an adlayer of NO on Mo/Si-terminated tetragonal MoSi2(110), 1.25 nm² cell
functional: rev-vdW-DF2
remark: not checked against measurements; at best metastable in rev-vdW-DF2; lies above a mixture of thinner and denser layers in rev-vdW-DF2
E_ads per adsorbate at 11.2 nm⁻² (average, negative = bound): -1.84 eV

Mo(321) slab with an AlF adsorbate layer, surface cell area 1.11 nm²
functional: RPBE//rev-vdW-DF2
remark: not checked against measurements
E_ads per adsorbate at 0.9 nm⁻² (average, negative = bound): -2.76 eV
E_ads per adsorbate at 5.4 nm⁻² (average, negative = bound): -2.80 eV
E_ads per adsorbate at 10.8 nm⁻² (average, negative = bound): -2.65 eV
E_ads per adsorbate at 12.6 nm⁻² (average, negative = bound): -2.56 eV
E_ads per adsorbate at 14.4 nm⁻² (average, negative = bound): -2.46 eV
E_ads per adsorbate at 16.2 nm⁻² (average, negative = bound): -2.38 eV